initially bare TiN(100) with 5.6 O_N substitutions per nm², recoil ejection of Ti from the surface, outward normal kick of 7.839 eV, Ti site with 3 Ti-N and 2 Ti-O bonds to the surface, 0.27 Å down from the uppermost atom, 0.71 nm² surface cell at 0 K, one trajectory | r²SCAN molecular dynamics | strongest attractive force pulling the titanium atom back towards the surface: 3.39 eV/Å | height gained by the titanium atom at the force maximum: 1.41 Å | polar emission angle as the Ti comes clear of the surface: 30 degrees | kinetic energy of Ti parallel to the surface at the moment of escape: 0.16 eV | substrate kinetic energy as the titanium atom escapes from the surface: 0.59 eV | displacement of the most displaced slab atom as the titanium atom clears the surface: 0.21 Å